orthorhombic SmScO$_3$ [Pnma, no. 62] by r2SCAN meta-GGA → ΔH$_f$ -3.83 eV atom⁻¹
NaCu2Ta4O12 [Immm] by r2SCAN meta-GGA → rigidity modulus 108 GPa, Young modulus 272 GPa
Li2CdSe2 [P42/nmc], (102) surface by r²SCAN+rVV10 → IP 4.94 eV
orthorhombic YAl$_3$N$_4$ [Pmc2$_1$, no. 26], start: r²SCAN by GW (G0W0@r²SCAN) → calculated bandgap 4.29 eV
rhombohedral In$_4$TiSe$_4$S$_4$ [R3m, no. 160] by r²SCAN+rVV10 → magnetization M 0.00 Bohr magnetons per atom
monoclinic CaGaSnN$_3$ [Cc, no. 9] by HSE06 hybrid DFT → average volume per atom 14.5 Å³ per atom
monoclinic MgAl$_6$GeP$_8$ [Pm, no. 6] by HSE06 hybrid DFT → bandgap calculated with spin–orbit coupling (SOC) 2.15 eV
KSbO3-type Bi$_3$Ir$_3$O$_{11}$, (111) face by r2SCAN meta-GGA → vacuum work function 5.37 eV
monoclinic CaHfTa$_2$O$_8$ [C2/c, no. 15] by HSE06 hybrid DFT → magnetization M 0.00 Bohr magnetons per atom
Ba2CuInO3Te [P4/nmm], (203) surface by r2SCAN meta-GGA → surface formation energy 0.63 J m⁻²
triclinic Na$_3$SbO [P-1, no. 2], start: r²SCAN by G0W0@r²SCAN → lowest direct E$_g$^QP (G0W0 from r2SCAN) 1.56 eV, lowest direct bandgap relative to the fundamental bandgap (one-shot GW from r2SCAN) 0.02 eV
Cs3(CO3)Cl [R-3c] by r²SCAN+rVV10 → bulk modulus B 21 GPa
trigonal Zr$_8$N$_9$ [P-3m1, no. 164] by r²SCAN, for its lowest face → surface energy 0.45 J m⁻², WF 5.56 eV
Heusler Fe$_2$TiSn [Fm-3m, no. 225], (331) face by r²SCAN+rVV10 → surface formation energy 2.08 J m⁻²
TiW3 [Fm-3m], (331) surface by r2SCAN meta-GGA → surface formation energy 3.25 J m⁻²
orthorhombic Y$_2$Te$_3$O$_{12}$ [Pbcn, no. 60] by HSE06 hybrid DFT → magnetization M 0.00 Bohr magnetons per atom
orthorhombic V$_2$Mo$_3$O$_{12}$ [Pca2$_1$, no. 29] by r²SCAN+U → ΔH$_f$ -2.11 eV atom⁻¹
tetragonal SrZn$_4$ [I4/mmm, no. 139] by r2SCAN meta-GGA → rigidity modulus 24 GPa, Young modulus 63 GPa
tetragonal Ba$_4$Zr$_3$TiO$_{12}$ [P4/mmm, no. 123] by r2SCAN meta-GGA → calculated bandgap 2.24 eV
orthorhombic CsNiO$_2$F [Ama2, no. 40] by r²SCAN+U → magnetization M 0.00 Bohr magnetons per atom
Hf2Mn4Si5 [Ibam] by r2SCAN meta-GGA → magnetization M 0.00 Bohr magnetons per atom
tetragonal MgCdTe$_2$ [P-4m2, no. 115] by r²SCAN+rVV10 → magnetization M 0.00 Bohr magnetons per atom
tetragonal K$_2$CuAsS$_4$ [I-4, no. 82], (112) face by r2SCAN meta-GGA → surface formation energy 0.31 J m⁻²
Y8Bi5Sn3Te24 [Cm] by r²SCAN+rVV10 → calculated bandgap 0.00 eV
Ga4AsP3 [P-43m] by r²SCAN+rVV10 → average volume per atom 20.7 Å³ per atom
hexagonal CsZr$_8$Se$_9$ [P-6m2, no. 187] by r2SCAN meta-GGA → average volume per atom 21.6 Å³ per atom
monoclinic Nd$_2$TbTaN$_4$ [C2/c, no. 15] by DFT (PBEsol) → bulk modulus B 188 GPa
rhombohedral Li$_2$MoTe$_2$ [R-3c, no. 167] by HSE06 hybrid DFT → calculated smallest direct gap 1.98 eV
tetragonal CsIr$_2$P$_2$ [I4/mmm, no. 139] by r²SCAN+rVV10 → average volume per atom 22.0 Å³ per atom
monoclinic Cr$_2$SnF$_7$ [P2, no. 3] by r2SCAN meta-GGA → bulk modulus B 31 GPa
cubic Lu$_4$Ge$_3$ [I-43d, no. 220], (411) face by r2SCAN meta-GGA → surface formation energy 1.50 J m⁻²
orthorhombic ZrFeSi [Pnma, no. 62] by r2SCAN meta-GGA → largest site-resolved magnetic moment 2.35 μ_B, net magnetization 0.51 T, unsigned degree of spin polarisation at E$_F$ 44 %, energy of the lowest non-ferromagnetic order relative to the ferromagnetic state 26 meV per magnetic atom